1. Sn2CdMgAs4 (space group I-4): GGA-PBEsol softest optical mode frequency at q = 0 (negative if unstable) 47.02 1/cm, average lattice thermal conductivity at 300 K 6.112 W/m·K, κ_lat ⊥ c at 300 K 6.158 W/m·K, lattice thermal conductivity in the c direction at 300 K 6.021 W/m·K, orientation-averaged phonon thermal conductivity at 300 K for isotopically pure material 6.183 W/m·K
2. MoZr3 (space group Immm): rMS-RPBEl average volume per atom 21 Å³/atom
3. Bi3SbSi2O10 (space group P1): MACE-MPA-0+D3(BJ) (machine-learned potential) highest Γ-point phonon frequency of the simulation cell 988.7 1/cm
4. Cu2NiSiS4 (space group I-42m): r²SCAN (remark: not the ground state) average volume per atom 17 Å³/atom
5. SrBaI3Cl (space group R3m): r²SCAN ρ_calc 4.175 g/cm3, average nearest-neighbour interatomic distance 3.273 Å, lattice constant a 5.680 Å, c 27.38 Å, average distance from Cl to its 4 nearest neighbors 3.395 Å, average distance from I to its 4 nearest neighbors 3.484 Å
6. Al3Pt4La (space group R-3m), +2.25% biaxial strain in the (11-20) plane: optB88-vdW electronic DOS in a window of about ±0.2 eV centered on the Fermi energy 0.275 states/eV per atom
7. PtCa2Se (space group P4/mmm): TM conduction-band effective mass 0.16 m0
8. SnSi2CGe2 (space group Imm2): optB88-vdW (remark: without LO-TO splitting) highest phonon wavenumber at q = 0 (without LO–TO splitting) 502 1/cm